crystal	space group	system	functional	remark	result	experimental value
Co$_{2}$CdO$_{3}$	I-4m2	-	MACE-MPA-0 (machine-learned potential)	not the ground state	bulk modulus B$_{0}$ 120 GPa	-
NiRhMnSi	F-43m	-	GGA-PBEsol	-	mean density of states in a window of roughly ±0.2 eV centred on E$_{F}$ 0.757 states/eV per atom; mean magnitude of the group velocity on the Fermi surface 3.592 10⁵ m/s; spin polarisation near the Fermi level -32.62 %; maximum local spin moment 3.328 μB	-
ordered GaP$_{0.5}$As$_{0.5}$	P3m1	ε$_{biax}$ = +1.6% in the (0001) plane	GW (G₀W₀@PBE)	-	calculated band gap 1.13 eV	unstrained GaP0.5As0.5 (alloy, F-43m): band gap = 2.05 eV
Bi$_{6}$TlIn$_{5}$	P-4m2	-	PET-MAD-S 1.6 (machine-learned potential)	-	elastic stiffness constant C$_{44}$ 17.20 GPa	-